DFT results

harmonic transition-state theory on optB88-vdW//rev-vdW-DF2 run on reaction Al(CH3)2(Cp)* → Al(CH3)2* + (Cp)* on Al-terminated RuAl(100) (remark: the same calculation in rev-vdW-DF2 missed its lab check on barriers) finished: log10 of the forward rate constant in s⁻¹ (200 °C) = 11.3, log10 of the forward rate constant in s⁻¹ (300 °C) = 11.7, log10 of the forward rate constant in s⁻¹ (400 °C) = 12.0, log10 of the backward rate constant in s⁻¹ (300 °C, per site at unit coverages) = 11.5, log10 of the reaction probability per collision from the gas (300 °C) = 0.0